Calculated properties

[HSEsol] wurtzite InSb (P63mc): calculated electronic band gap = 0.4 eV [experiment: InSb (zincblende, F-43m): band gap 0.17 eV (300 K)]
[r2SCAN+rVV10] KC9 (C2/m): cell volume per atom = 13 Å3/atom